{"formula": "NiTeO4", "sg": "No. 14", "xc": "r²SCAN", "spin polarisation of a current along its best direction [%]": 0.0, "largest altermagnetic splitting [eV]": 0.00, "mean altermagnetic splitting [eV]": 0.000, "lead of the best altermagnetic order over the best other [meV per magnetic atom]": -8.6}
{"formula": "Cu2PdCl4", "sg": "No. 124", "xc": "HSE", "calculated band gap [eV]": 1.06}
{"formula": "ZrVF6", "sg": "No. 225", "xc": "GGA-PBEsol", "density [g/cm³]": 3.22}
{"formula": "La5Ni2Sn", "sg": "I4/mcm", "xc": "r²SCAN", "remark": "the magnetic order is undecided", "lead of parallel spins over the best other order [meV per magnetic atom]": 3}
{"formula": "Rb2HgBr4", "sg": "No. 55", "xc": "HSE", "calculated least direct gap [eV]": 3.25}
{"formula": "FeCrVO7", "sg": "No. 146", "case": "element: Fe", "xc": "PBEsol+U+V", "mean U by linear response [eV]": 6.89, "mean V to the ligands by linear response [eV]": 1.63, "d share of the valence-band top by PBEsol+U+V [%]": 7}
{"formula": "Cu3Mn5O12", "sg": "No. 204", "xc": "r2SCAN+U", "density [g/cm³]": 5.91, "energy above competing phases [meV/atom]": 46}
{"formula": "Nb3Ga2", "sg": "No. 127", "case": "no spin", "xc": "GGA-PBE", "bulk modulus [GPa]": 167}